First-principles data

* alpha-Al$_{2}$O$_{3}$, Ge substitutional on Al (Ge$_{Al}$): HSE06 (remark: some electrons of Ge_Al(-3) may be the host's own) transition level above valence band (-1/-3) 7.79 eV, transition level below conduction band (-1/-3) 0.31 eV
* LaIr2Ge2 [P4/nmm], (101) surface, ending in half a plane of La over IrGe: r2SCAN work function 3.3 eV
* Dy$_{2}$O$_{3}$ [Ia-3], (110)-oriented surface, outermost layer Dy, subsurface Dy$_{2}$O$_{6}$, Dy, DyO$_{2}$, O, 2 Dy, O, DyO$_{2}$ and Dy$_{3}$O$_{6}$, from the bulk band edges: HSE06 (remark: 4f levels left out) ionization energy 5.8 eV
* LaSi$_{5}$ [C2/m], (100)-oriented surface, outermost layer Si, subsurface Si and Si: r2SCAN surface energy 0.7 J/m²
* Ca$_{4}$N$_{4}$Si [P2$_{1}$/c], La substitutional on Ca (La$_{Ca}$), site 4e, (x, y, z) = (0.05, 0.08, 0.38), μ limit with the lowest defect E$_{form}$: r²SCAN with HSE06 band edges formation energy with Fermi level at valence band top (charge +1) -1.59 eV, formation energy with Fermi level at valence band top (charge 0) 0.83 eV
* C$_{15}$H$_{12}$Br$_{2}$N$_{2}$O$_{3}$ [Cc], O vacancy (V$_{O}$), lattice site 4a (0.46 0.21 0.63), host decomposition products as atomic reservoirs: r²SCAN+rVV10 with HSE06 band edges (remark: Its formation energy is below zero at every Fermi level, so either the crystal takes up this defect in bulk, or a competing phase that would limit it isn't listed) formation energy with Fermi level at valence band top (charge 0) -0.31 eV
* h-BN, C–H defect pair (C$_{N}$–H$_{i}$): HSE06 net spin moment (charge 0) 0 μB
* TlFe2S3 [P21/m], (10-1) surface, ending in Tl over S: r2SCAN theoretical gap at face 1.19 eV
* O$_{12}$Tm$_{6}$U [R-3], O self-interstitial (O$_{i}$): HSE06 (remark: 4f levels left out) transition level above valence band (+1/0) 0.80 eV, transition level below conduction band (+1/0) 2.91 eV, transition level above valence band (0/-2) 1.83 eV, transition level below conduction band (0/-2) 1.89 eV
* AgInMg$_{2}$Se$_{4}$ [I-42m], N substitutional on Se (N$_{Se}$): HSE06 (remark: further charges may be stable) transition level above valence band (+1/0) 0.24 eV, transition level below conduction band (+1/0) 1.97 eV, transition level above valence band (0/-1) 0.46 eV, transition level below conduction band (0/-1) 1.76 eV
* Cu2In2O5 [Pna21], (110) surface, ending in O over Cu, InO (out of In2O) and InO3, from the bulk band edges: r2SCAN electron affinity 4.3 eV
* CuGeLa$_{3}$S$_{7}$ [P6$_{3}$], La vacancy (V$_{La}$): HSE06 transition level above valence band (+2/+1) 0.21 eV, transition level below conduction band (+2/+1) 2.50 eV, transition level above valence band (+1/-2) 0.83 eV, transition level below conduction band (+1/-2) 1.87 eV, transition level above valence band (-2/-3) 1.23 eV, transition level below conduction band (-2/-3) 1.48 eV
* MgSe$_{4}$Zn$_{3}$ [I-42m], Li substitutional on Mg (Li$_{Mg}$): DD-RSH-CAM (remark: further charges may be stable) transition level above valence band (+1/-1) 0.58 eV, transition level below conduction band (+1/-1) 2.80 eV
* Mg$_{2}$N$_{3}$V [Cmc2$_{1}$], Mg vacancy (Vac$_{Mg}$): r²SCAN with HSE06 band edges unpaired electrons (charge +3) 1, unpaired electrons (charge -1) 1, unpaired electrons (charge -2) 0.00
* Al$_{5}$Co$_{4}$Mn [P4/mmm], (100)-oriented surface, outermost layer MnCo$_{4}$, subsurface 5 Al and, on the other side, outermost layer 5 Al, subsurface MnCo$_{4}$: r2SCAN mean surface energy 2.58 J/m², mean tensile surface stress averaged over directions 2.2 N/m
* B$_{4}$W [P6$_{3}$/mmc], (10-11)-oriented surface, outermost layer B, subsurface 2 B: r2SCAN outer atoms move out from slab middle (B) -0.51 Å
* Mo$_{3}$Si$_{0.25}$Ga$_{0.75}$ [Pm-3n], chemically disordered alloy: r2SCAN formation energy -0.2 eV per atom
* LuV$_{0.75}$P$_{0.25}$O$_{4}$ [I4$_{1}$/amd], chemically disordered alloy: r2SCAN formation energy -3.2 eV per atom
* Cr$_{0.75}$Ti$_{0.25}$N [Fm-3m], chemically disordered alloy: r2SCAN mean sizes of spin moments in atomic spheres (Cr) 2.31 μB, mean sizes of spin moments in atomic spheres (Ti) 0.23 μB
* CoSi3P3 [P21], (100) surface, ending in half a plane of Si over P, from the bulk band edges: r2SCAN electron affinity 4.1 eV
* V$_{0.75}$Ti$_{0.25}$O$_{2}$ [Pnma], chemically disordered alloy: r²SCAN+U mean sizes of spin moments in atomic spheres (V) 0.80 μB
* B$_{2}$EuH$_{8}$ [Pbcn], (010)-oriented surface, outermost layer 2 H, subsurface Eu, from the bulk band edges: HSE06 ionization energy 5.1 eV
* bixbyite In2O3 [Ia-3], Al on In's site next to C on O's site: r2SCAN (remark: the host may rearrange around C_O(+4)) binding energy (positive if they attract) (Al_In(0) + C_O(+4) → Al_In–C_O(+4)) 0.75 eV
* BaBiIO$_{2}$ [Cmcm], (130)-oriented surface, outermost layer BaBiIO2, subsurface BaBiIO2: r2SCAN tensile surface stress averaged over directions 0.3 N/m